Simulation summary

Compound & Symmetry & Functional & ΔE$_{f}$ [eV atom⁻¹] \\
\hline
MgLaZn$_{2}$Ga & I$\bar{4}$m2 & TM & -0.4 \\